Calculated properties

r²SCAN-D4//ωB97X-D3(BJ) gives gaseous tmeda (name: tetramethylethylenediamine) (remark: this method's mean absolute error is over its lab check's limit) a vertical ionization energy of 7.43 eV.